DFT results

We ran optB88-vdW//rev-vdW-DF2 on the reaction Al(CH3)* + H* → Al* + CH4* on Al-terminated γ-TiAl(110) (remark: the same calculation in rev-vdW-DF2 missed its lab check) and found that its activation barrier with respect to the separately adsorbed reactants is 2.31 eV.
We ran r2SCAN+rVV10 on the band of the rock of CH3 bonded to Si (mixed with the antisymmetric Si-C stretch of CH3 bonded to Si; the 2nd highest in wavenumber of 3 such; 2 modes per cell) at the reacting site after the step O-H* + SiMe3(NMe2) → O-SiMe3* + HNMe2 on 4H-SiC(0001) surface with each topmost Si atom terminated by one OH group (1.0 nm² surface cell) (remark: an idealized termination; the product may have lower forms) and found that its intensity-weighted centroid of the harmonic frequencies is 770 cm^-1 and its harmonic freq. (deuterated, H → D) is 630 cm^-1.